DFT results

rev-vdW-DF2 predicts that Sn_Sc in trigonal Ge2Sc2Te5 in P-3m1 (site fraction 1/8) has a substitution energy of 2.46 eV.